Formula & System & Functional & Remark & ¹⁷O quadrupolar coupling constant C_Q [MHz] & Quadrupolar asymmetry parameter η$_{Q}$ \\
\hline
a-InGaZnO$_{4}$ (cooling rate 3 K/ps) & O atom (bonded to 3 In and 1 Ga; 3.13 Å from the defect) at an O vacancy holding two H (charge +2; as one H on metal and a hydroxyl; the missing O was bonded to 2 In and 1 Zn; nearest metals In at 2.1 Å, Zn at 2.1 Å, In at 2.2 Å, Ga at 2.9 Å and Zn at 3.4 Å) & DFT-r2SCAN & such values missed their lab check; a learned potential made the glass & 2.18 & 0.89 \\